DFT results

| Compound | System | Theory | Ta-F separation at the saddle point (bond formed in the reaction) [Å] | Ta–F distance at the saddle point, shorter of two bonds broken by the reaction [Å] | r‡(Ta-F), longer of two cleaved bonds [Å] | ν_imag of the transition state (lower bound) [1/cm] |
|---|---|---|---|---|---|---|
| Ta(110) + 3.3 F nm⁻² (terrace) | etch step *TaF + *F → TaF2(g) (the Ta is an adatom, and takes F from the terrace), 1.23 nm^2 surface supercell | r2SCAN+rVV10 | 2.68 | 2.26 | 4.00 | 104 |